DFT results

Compound  Space group  Case  Functional  Remark  Result
RbCoSeCl6  P1  -  r2SCAN+U+rVV10 shifted to the HSE06 gap  -  589 nm absorption coefficient due to k-conserving transitions 7.8 per μm
LuOsB2  Pnma  -  r²SCAN  -  Os NQCC (absolute value) 352 MHz; Os NQR frequency ν_NQR (highest line) 189 MHz; electric field gradient (EFG) V_zz at boron nuclei 0.41 ×10²¹ V/m²
Rb2PaSnTe4  P2/m  -  r2SCAN+rVV10  -  E_above_hull 1 meV atom⁻¹
PdSe2(001)/HfGeTe4(010)  -  -  r2SCAN+rVV10 with HSE06 band edges  this method missed its lab check  VBO (PdSe2 relative to HfGeTe4) -0.38 eV; CBO (PdSe2 relative to HfGeTe4) -0.40 eV
4H-Ge  -  mobile holes (h⁺)  HSE06 + spin-orbit coupling  -  S at carrier concentration 1e+18 cm⁻³ and T = 900 K -46 uV/K; S at carrier concentration 1e+19 cm⁻³ and T = 900 K 325 uV/K; S at carrier concentration 1e+20 cm⁻³ and T = 900 K 178 uV/K
IrSnAs  P21/c  193Ir Mössbauer spectrum  r²SCAN  -  nuclear quadrupole splitting of Ir 0.47 mm/s; electric field gradient (EFG) V_zz at iridium nuclei 2.68 ×10²¹ V/m²; Ir-site field-gradient asymmetry parameter 0.98
Ba4EuPd3O12  C2/m  -  HSE06  -  computed VBM–CBM gap 0.25 eV
FeV2(PO4)3  P-1  -  r2SCAN+U shifted to the HSE06 gap  -  589 nm absorption coefficient due to k-conserving transitions 5.5 per μm